DFT results

1. Yb-Hg compound YbHg<sub>2</sub>, (11-20) film, ~10 Å thick: PBEsol lattice parameter along the a axis 3.391 Å, b lattice parameter 8.453 Å, mean nearest-neighbour distance 2.969 Å, vertical height h between the lowest and highest atoms 7.687 Å
2. iridium germanide (IrGe<sub>4</sub>) in Ccce: r2SCAN lattice parameter along the a axis 5.677 Å, b lattice parameter 10.64 Å, c-axis lattice parameter 5.728 Å, mass density 9.270 g/cm³, mean nearest-neighbour distance 2.536 Å, shortest nearest-neighbor distance 2.536 Å